Simulation summary

We ran r2SCAN+rVV10 on a neutral Sn atom on C's site in clean diamond(001)-2×1 (1.01 nm² cell) (remark: a structure isn't fully relaxed; includes a rearrangement of the surface; its electronic state is in doubt) and found that its mean length of the Sn atom's bonds to the host (in the top atomic layer) is 2.39 Å.